## silicon dangling bond with C_2O back-bonds near the interface of a SiO2 layer on 3C-SiC(001), 0.8 Å into the 3C-SiC from interface 2, total charge 0, reaction: Si• + H2 → Si-H + H
LC-ωPBE + transition-state theory with a kT/h prefactor results
remark: one path at one site in one model; the same calculation in HSE06 missed its lab check
order of magnitude, log10(k/s⁻¹), of the forward rate with zero-point vibrational energy correction at 125 °C: -2.1
order of magnitude, log10(k/s⁻¹), of the forward rate with zero-point vibrational energy correction at 400 °C: 4.3
zero-point-corrected log10 of the reverse reaction rate in s⁻¹ at 125 °C: 10.5
zero-point-corrected log10 of the reverse reaction rate in s⁻¹ at 400 °C: 11.7

## wurtzite GaN (space group P63mc), B on Ga's site next to Fe on Ga's site, net spin 4 μB at charge +1 and 5 μB at charge 0
HSE06 + one-dimensional multiphonon theory results
remark: may be a broken-symmetry spin state; from an extrapolated curve; such values missed their lab check badly, and real capture can be far faster
direct NMP hole capture cross section, 300 K, charge state 0: 1.8e-17 cm²
direct NMP hole capture cross section, 150 K, charge state 0: 9.4e-21 cm²
direct NMP hole capture cross section, 450 K, charge state 0: 2.5e-16 cm²
hole capture coefficient C_p at room temperature by direct multiphonon capture, initial charge state 0: 1.8e-10 cm³/s
activation energy of the hole capture cross section near 300 K for charge state 0: 0.20 eV

## hydrogen loss from adsorbed cyclo[CH2CH2CH2CH2CH2CH2CH2CH2] forming cyclo[CH2CH2CH2CH2CH2CH2CH2CH]* and H* on Al/Cu-terminated θ-CuAl2(101)
harmonic transition-state theory on RPBE//rev-vdW-DF2 results
remark: the reactant is unbound in this method, so this means little
decadic logarithm of the forward rate coefficient in s⁻¹ at 200 °C: -6.1
decadic logarithm of the forward rate coefficient in s⁻¹ at 300 °C: -2.9
decadic logarithm of the forward rate coefficient in s⁻¹ at 400 °C: -0.7

## thermal ALD of Ir on Ir(100) from Ir(cod)Cp, then N2H4, doses: 10 Pa for 2 s then 100 Pa for 10 s, with 5 s purges, cod: 1,5-cyclooctadiene
a mean-field microkinetic model on optB88-vdW//rev-vdW-DF2 (worse than guessing on published processes) results
remark: this model missed its lab check; the model has no sink for the precursor's carbon, so any that stays limits growth; no growth of Ir, with solid C favoured; that may be false, as this functional puts deposition too far uphill
net Ir GPC at 100 °C: 0.00 atoms/nm²
net Ir GPC at 200 °C: 0.00 atoms/nm²
net Ir GPC at 300 °C: 0.00 atoms/nm²

## adsorbate-free Ru (0001) facet, C atom (bonded to H, 2 C and Ru; one of 5 alike) of intact adsorbed (benzene)(1,3-cyclohexadiene)ruthenium, adsorbed at an areal density of 0.99/nm²
r²SCAN+rVV10 results
remark: partly dissociated, with a bond stretched by over 18%
height relative to the topmost heavy atom of the surface before adsorption: 3.7 Å

## bare θ-TaN(0001), ending in Ta, ordered monolayer of the carboxylic acid C11H5F17O2 (R-COOH → RCOO* + ½ H2, R = 1H,1H,2H,2H-perfluorodecyl), 2.69 molecules per nm², 1 per cell
rev-vdW-DF2 results
remark: this kind of calculation missed its lab check; such changes were mostly too negative; a carboxylate has bent over, and binds through its carbon too
WF shift vs. uncoated substrate: -1.04 eV

## Si(100)-(2×1), with one OH and one H on each dimer, and every OH on the same side of the row, C atom (in C16H41HfN4; bonded to 3 H and C; one of 8 alike) of reacted Hf(NEt2)4 (turned into C16H41HfN4 (with H from the slab, on O)), coverage 0.42 per nm²
r²SCAN+rVV10 results
remark: the surface is metastable, as it has a lower form; other products may be lower
length of the C–H bond: 1.09 Å
r(C-C): 1.53 Å
height relative to the topmost heavy atom of the surface before adsorption: 5.2 Å

## (101)-oriented alpha-cristobalite SiO2 with a silanol number of 4.9 OH/nm2 (all single silanols), reaction O-H* + SnI4 → O-SnI3* + HI (first ligand exchange), in-plane supercell area of 1.63 nm²
transition-state theory on HSE06-D3(BJ)//r²SCAN+rVV10 with a ωB97M-V cluster correction results
remark: r2SCAN+rVV10 missed its lab check on barriers
log10(k_f/s⁻¹) at 300 °C starting from the adsorbed pre-reaction complex: 0.2
log10(k_f/s⁻¹) at 400 °C starting from the adsorbed pre-reaction complex: 1.8

## ScF3(100) at its fivefold site, reaction Sc(OiPr)* + 2 F* → Sc vacancy + ScF2(OiPr)(g) at a top Sc atom (originally bonded to 5 F), 1.62 nm² cell
RPBE//r²SCAN+rVV10 results
remark: not checked against measurements; includes a rearrangement of the surface; the vacancy's form may be peculiar to r2SCAN+rVV10
E_des of the etch product: 4.23 eV

## F atom transfer from adsorbed PF2 to the Al-terminated NiAl(100) surface, leaving PF*
rev-vdW-DF2 results
remark: not checked against measurements; an adsorbate has partly split
reaction energy at infinite separation of the adsorbed species: -1.07 eV

## Tm-doped antipolar orthorhombic Pbca Hf0.5Zr0.5O2 with 6.25% Tm on the cation sites and 1.56% charge-compensating O vacancies on the O sites, σ = 0, single SQS configuration, Hf15Zr15Tm2O63
GGA-PBEsol results
remark: not checked against measurements
shortest pseudocubic lattice parameter: 5.021 Å
intermediate pseudo-cubic cell parameter: 5.084 Å
longest pseudocubic lattice constant: 5.243 Å

## ZnTe:Cu (F-43m, N_Cu = 5.6×10²⁰ cm⁻³, 3.12% of Zn sites), regular array of uncharged dopant atoms, r2SCAN+rVV10-optimized cell of the undoped host, spin-orbit effects omitted
LAK on r²SCAN geometries results
remark: not checked against measurements
number of mobile holes per impurity atom: 1